Computed values

Task: estimate the r2SCAN meta-GGA result for PtSi(001)/Si(001) interface with interstitial Cl (0.84×10¹⁴ per cm²) (remark: another sort of site lies lower; an idealized interface; this method failed its lab check).
Answer: energy of an interstitial in bulk Si relative to the main interface site 3.17 eV, energy at an interstitial site in the interface with respect to the main interfacial site 0.00 eV, substitutional site energy on the Pt site at the interface, relative to the main interface site -0.17 eV, interstitial energy in the PtSi interior with respect to the main interface site 4.56 eV and dopant energy on the Si sublattice deep inside PtSi, relative to the primary interface site 3.06 eV

Q: What does r2SCAN meta-GGA give for H in an interfacial interstitial site of the Ge-on-Si0.25Ge0.75(001) heterostructure (1.59×10¹⁴ per cm²) (remark: the alloy is an ordered stand-in)?
A: The interstitial energy in the Si0.25Ge0.75 interior with respect to the main interface site is -0.07 eV, the energy at an interstitial site in the interface with respect to the main interfacial site is 0.00 eV and the energy of an interstitial in bulk Ge relative to the main interface site is 0.07 eV.